Calculated properties

monoclinic Ir4CdAlB4 (C2/m, monoclinic) was studied in PET-MAD-S 1.6 (machine-learned potential) (remark: without LO-TO splitting), where its highest phonon wavenumber at q = 0 (without LO–TO splitting) equals 685 cm⁻¹.
trigonal TiSiC2 (P3m1, trigonal) ((0001) plane strained biaxially by +3.6%) was studied in DFT-PBE (remark: without LO-TO splitting), where its highest phonon wavenumber at q = 0 (without LO–TO splitting) equals 794 cm⁻¹.
hexagonal KS (P-62m, hexagonal) was studied in DFT-PBEsol (remark: without LO-TO splitting), where its highest phonon wavenumber at q = 0 (without LO–TO splitting) equals 477 cm⁻¹.
Within DFT-PBEsol, orthorhombic ordered Ge0.375Si0.625 (Amm2, orthorhombic) ((001) plane strained biaxially by +1.5%) (remark: without LO-TO splitting) is found to have a highest phonon wavenumber at q = 0 (without LO–TO splitting) of 469 cm⁻¹.